| Compound | Symmetry | Functional | Result | lab value |
|---|---|---|---|---|
| In2TeSe2 | P3m1 | DFT (r2SCAN) | ρ 5.55 g/cc; energy relative to the most stable decomposition products 34 meV per atom; cohesive energy (E_coh) 3.01 eV/atom | - |
| SrGaSnH (strontium gallium tin hydride) | #156 | DFT (r2SCAN) | ρ 5.20 g/cc; energy relative to the most stable decomposition products -9 meV per atom; cohesive energy (E_coh) 3.11 eV/atom | - |
| Li2Si2O5 (lithium disilicate) | #37 | r2SCAN+rVV10 | ρ 2.48 g/cc; energy relative to the most stable decomposition products 1 meV per atom; cohesive energy (E_coh) 5.87 eV/atom | density = 2.454 g/cm³ (orthorhombic) |
| ordered IrTeI0.5Cl0.5 | #25 | r2SCAN+rVV10 | ρ 8.52 g/cc; energy relative to the most stable decomposition products 52 meV per atom; cohesive energy (E_coh) 4.16 eV/atom; density of states at the Fermi level 0.09 per eV per atom | - |